With harmonic transition-state theory on RPBE//rev-vdW-DF2, we obtain for the dissociation of adsorbed MoOI3 into adsorbed MoOI2 and I on Si-precovered Mo(110) (14.3 Si atoms per nm²) (cell cross-section 1.12 nm^2) a log10 of the forward rate constant in s⁻¹ (200 °C) of 7.8, a log10 of the forward rate constant in s⁻¹ (300 °C) of 8.5 and a log10 of the forward rate constant in s⁻¹ (400 °C) of 9.1.